CsRbAgP [P21/m] by revM11 -> calculated band gap 5.92 eV